Crystal; Symmetry; System; Theory; Remark; Result
monocation [ZnF(H2O)5]⁺ in water solution; -; octahedrally coordinated, singlet spin state; B3LYP-D4/C-PCM with 12 explicit outer waters; -; "average Zn–F bond length 2.073 Å; mean Zn–O(aqua) distance 2.151 Å; number of solute–H···OH₂ hydrogen bonds to the outer waters 10; number of HOH···solute hydrogen bonds from the outer waters 6"
a-In-Zn-O (cation ratio In:Zn = 1:2); -; "O atom (bonded to 1 In and 3 Zn; 2.93 Å from the defect) (the lower in coupling of 2 such) at an O vacancy holding one H (charge -1; as H on metal; the missing O was bonded to 1 In and 3 Zn; nearest metals In at 1.9 Å, Zn at 1.9 Å, Zn at 2.3 Å, Zn at 2.4 Å and Zn at 3.6 Å)"; LAK on r²SCAN geometries; "such values missed their lab check; a learned potential made the glass; it may ionize in a larger cell; metals trap two of the electrons, and in HSE06 such forms are almost never as stable as charge +1"; C_Q (e²qQ/h) of ¹⁷O -2.46 MHz
molybdenum (Mo); Im-3m; bound vacancy–sulfur pair, vacancy creation plus S insertion beside 13 Mo, H2S dissociating to supply S and give off H2; r²SCAN+rVV10 on rescaled r²SCAN geometries; not checked against measurements; "E_sol (no ZPE) 1.41 eV; E_sol incl. r2SCAN ZPE 1.30 eV"
the gas-phase protolysis Rh(acac)3 + HCl → Rh(acac)2Cl + Hacac; -; Hacac: acetylacetone (enol), acac: acetylacetonate; transition-state theory with Eckart tunneling on PW6B95-D3(BJ)//ωB97X-D3(BJ); the same calculation in ωB97M-V missed its lab check on rates; "base-10 logarithm of the limiting high-pressure rate constant k_∞ in cm³ molecule⁻¹ s⁻¹ at 100 °C -26.4; base-10 logarithm of the limiting high-pressure rate constant k_∞ in cm³ molecule⁻¹ s⁻¹ at 200 °C -23.6; base-10 logarithm of the limiting high-pressure rate constant k_∞ in cm³ molecule⁻¹ s⁻¹ at 300 °C -21.7; base-10 logarithm of the limiting high-pressure rate constant k_∞ in cm³ molecule⁻¹ s⁻¹ at 400 °C -20.4"
single Ru adatom on Ru(0001) with 25% of the surface-layer atoms replaced by Sn; -; -; transition-state theory on PBEsol; "not checked against measurements; functionals disagree on its spin; the added element's arrangement is assumed"; "single-path hopping rate in the most favorable direction at 25 °C 0.00012 s⁻¹; single-path hopping rate in the most favorable direction at 100 °C 0.22 s⁻¹; single-path hopping rate in the most favorable direction at 250 °C 1200 s⁻¹; single-path hopping rate in the most favorable direction at 400 °C 150000 s⁻¹"
adsorbed layer of SiH3 on Si-terminated NiSi2(111); -; surface cell area 1.15 nm²; RPBE//rev-vdW-DF2; not checked against measurements; "E_f per adsorbate at 0.9 nm⁻² (average, referenced to SiH4(g) and H2(g)) -0.29 eV; E_f per adsorbate at 2.6 nm⁻² (average, referenced to SiH4(g) and H2(g)) -0.20 eV; E_f per adsorbate at 4.3 nm⁻² (average, referenced to SiH4(g) and H2(g)) -0.14 eV; E_f per adsorbate at 5.2 nm⁻² (average, referenced to SiH4(g) and H2(g)) -0.04 eV; E_f per adsorbate at 6.1 nm⁻² (average, referenced to SiH4(g) and H2(g)) 0.06 eV; E_f per adsorbate at 6.9 nm⁻² (average, referenced to SiH4(g) and H2(g)) 0.20 eV"
interstitial H in amorphous In-Ga-Zn oxide (In:Ga:Zn = 1:3:2); -; 168-atom sample no. 5; r²SCAN + transition-state theory; "a learned potential made the glass; the activation energy is too high, to judge by measurements"; "activation energy of the defect's diffusivity at charge +1, 100 to 400 °C 1.42 eV; log10 D_0 (cm²/s), q = +1, 100–400 °C -1.3"
amorphous phase of InGaZnO4 (270 K/ps quench); -; O atom (neighbours Ga at 1.80 Å (which has 4 O), Ga at 1.86 Å (4 O), In at 2.38 Å (6 O)), defect-free quenched configuration #1, spectral broadening 1 eV, measured ZnO peak used as the energy calibration standard; r²SCAN with a full core hole; "such values missed their lab check; a learned potential made the glass"; "O K-edge absorption onset at a cross section of 0.25 Mb 532.33 eV; O K-edge XAS centroid (528–548 eV) 538.64 eV; photon energy of the 1st of 3 absorption maxima at the oxygen K edge 534.6 eV; energy of the 2nd of 3 peaks in the O K-edge XANES 539.1 eV; energy of the 3rd of 3 peaks in the O K-edge XAS spectrum 542.4 eV"
(Al, W) co-doped monoclinic Hf0.5Zr0.5O2 (P21/c) with 12.5% Al and 6.25% W on the cation sites; -; 0 GPa, Hf13Zr13Al4W2O64 quasirandom supercell, single configuration; r²SCAN+rVV10; not checked against measurements; "bulk modulus (Voigt–Reuss–Hill average) 204 GPa; G_H 83 GPa"
CHCHCHCC adsorbed on Ni-terminated δ-Ni2Si(100) (axes b < a < c); -; -; rev-vdW-DF2; this method missed its lab check; formation energy ΔE_f with respect to gaseous CH4 and H2 6.67 eV
gaseous Si(OtBu); -; name: (tert-butoxo)silicon; ωB97X-D3(BJ); -; "charge on the Si atom from Hirshfeld population analysis (HPA) 0.11 e; net charge on the t-BuO group from Hirshfeld population analysis -0.11 e; Hirshfeld spin population ρ_spin(Si) 0.86; Hirshfeld ρ_spin(OtBu) 0.13"
amorphous In-Ga-Zn-O (In:Ga:Zn = 10:1:1); -; "O atom (neighbours Ga at 1.87 Å (which has 4 O), In at 2.11 Å (4 O), In at 2.15 Å (5 O); 2.5 Å from the defect) at an O vacancy (charge 0; the missing O was bonded to 3 In; nearest metals In at 1.8 Å, In at 2.3 Å, In at 2.3 Å, In at 3.1 Å and In at 3.6 Å)"; r2SCAN; "such values missed their lab check; a learned potential made the glass; it may ionize in a larger cell"; "C_Q (e²qQ/h) of ¹⁷O 3.60 MHz; η_Q 0.56"
TiN(001)/a-HfO2/TiN(001) sandwich structure; -; at interface 1; PBEsol; "one small model of the interface; the same calculation in HSE06 failed its lab check on electron barriers"; hole injection barrier from the electrode Fermi level into the oxide valence band 2.97 eV
monoclinic (P21/c) Hf0.5Zr0.5O2 with Y on 6.25% and Ge on 3.12% of cation sites and compensating vacancies on 1.56% of O sites; -; 0 GPa, Zr15Hf14Y2GeO63 quasirandom supercell, single configuration; r²SCAN+rVV10; not checked against measurements; total energy difference with respect to the polar Pca2_1 polymorph -25.5 meV per formula unit
amorphous In-Ga-Zn-O (In:Ga:Zn = 2:3:1); -; "O atom (neighbours In at 2.06 Å (which has 6 O), In at 2.09 Å (4 O), In at 2.12 Å (6 O); 3.33 Å from the defect) at an O vacancy holding one H (charge 0; as H on metal; the missing O was bonded to 2 In and 2 Ga; nearest metals In at 1.7 Å, Zn at 1.8 Å, Ga at 2.2 Å, Ga at 3.2 Å and Ga at 3.6 Å)"; r2SCAN; "a learned potential made the glass; it may ionize in a larger cell; this form is never the stable one in HSE06"; "s contribution to the local spin moment in the PAW sphere 0.006 electrons; p-electron spin moment of the atom within its PAW sphere 0.051 electrons"
rutile TiO2 with 2 Al_Ti and 1 V_O per 8-f.u. cell; -; P1 configuration, lowest in energy of those found, (101) film with in-plane lattice 50% of the way from unstrained to SnO2-matched, ideal rutile setting; r²SCAN+rVV10; "not checked against measurements; undoped rutile TiO2 comes out much too soft; includes local shifts around the defects"; "avg. Ti polar shift ∥ a 0.059 Å; average polar displacement of Ti along b 0.055 Å; average polar displacement of Ti along c 0.045 Å"
elementary step CH2CC* + * → CHCC* + H* on RuAl(100) with Al termination; -; -; rev-vdW-DF2; not checked against measurements; reaction energy for separately adsorbed reactants and products 0.40 eV
gas-phase reaction P(nPr)Cl2 → PCl2 + nPr; -; -; ωB97M(2)//PBE0-D3(BJ); -; DH_298 (bond dissociation enthalpy) 295.9 kJ/mol
gaseous Mo(CO)2(PF3); -; name: dicarbonyl(trifluorophosphine)molybdenum; binary-encounter-Bethe (BEB) theory on Hartree-Fock orbitals with an ωB97M-V threshold; "not checked against measurements; Hartree-Fock's electronic state may differ from DFT's"; "peak electron-impact TICS 15.9 Å²; incident electron energy at maximum ionization cross section 92 eV"
O_N substitution in the TiN(001)/amorphous SiO2/TiN(001) sandwich containing 1.7 extra O per nm²; -; 4.2 Å deep in the electrode from interface 2, site with 6 Ti nearest neighbours, areal density 8.6×10¹³ cm⁻²; PBEsol; "one site in one model; only its sign was checked against measurements"; electron Schottky barrier shift (positive if the effective work function rises) -0.02 eV
SiOCH, modeled as methylated amorphous SiO2 with 2.8 Si-CH3 and 1.4 OH per nm²; -; "(2,4-dimethylpentadienyl)(ethylcyclopentadienyl)ruthenium adsorbed on a full inhibitor layer of bis(dimethylamino)dimethylsilane (bound by SiMe2(NMe2)2 + H* → SiC4H12N* + C2H7N; 0.7 per nm²), 1.45 nm² supercell"; optB88-vdW//r²SCAN+rVV10; "not checked against measurements; one patch of a glass that a learned potential made; the slab may have a lower form"; molecular adsorption energy (negative if bound) -0.97 eV
Mg adatom on a free-standing InSe monolayer containing a single top-layer Se vacancy; -; in the ground-state configuration; r²SCAN+rVV10; a lower state that displaces an atom of the sheet isn't counted; "height relative to the layer mid-plane (negative below) -3.22 Å; atoms-in-molecules (AIM) charge on Mg 1.63 e; Hirshfeld atomic spin moment, Mg 0.00 μ_B; total spin moment M_tot 0 μ_B; nearest-neighbor Mg–Se distance 2.45 Å"
heavily thallium-doped SiGe (F-43m, 1.5×10²¹ dopant atoms/cm³ on 6.25% of the germanium sites); -; chemically ordered alloy, periodic neutral impurities, r2SCAN lattice of the undoped host, spin-orbit coupling neglected; TASK on r²SCAN geometries; not checked against measurements; "unfolded spectral weight at the Fermi level 66 %; Tl-projected weight of the band at E_F 12 %; Fermi-surface band character from the original atom on the dopant site, before substitution 3.8 %"
AuAl; P21/m; randomly distributed Al_Au substitutional defects, 6.0 defects per 100 lattice sites, i.e. 12% of the Au sublattice; PBEsol; "the perfect host distorts too; a cell changed shape, which a film might not allow"; "minimum interatomic distance r_min for Au-Au pairs 2.81 Å; minimum Au–Al nearest-neighbor distance 2.48 Å; minimum interatomic distance r_min for Al-Al pairs 2.59 Å"